Computed values

gold (space group Fm-3m), Cu_Au at the (111) intrinsic stacking fault
functional: r2SCAN (VASP)
Q_Bader(Cu), site nearest the fault plane: 0.5 e
closest copper–gold contact at the position nearest the plane of the fault: 2.864 angstrom
off-site shift Δr(Cu) at the site closest to the fault: 0.01 angstrom
Bader charge of Cu far from the fault: 0.5 e
shortest nearest-neighbour distance d(Cu–Au) at a site remote from the fault: 2.861 angstrom
distance of the Cu atom from its ideal site in the bulk-like region far from the fault: 0.00 angstrom

monoclinic hafnium oxide, substitutional Rh impurity at the Hf site, net spin 1 μB at charge -4 and 0 μB at charge -5
functional: HSE
remark: one charge is never the lowest (negative U); the host also self-traps holes; such values missed their lab check
emission bandwidth at 0 K for hole capture by a center of charge -5: 0.42 eV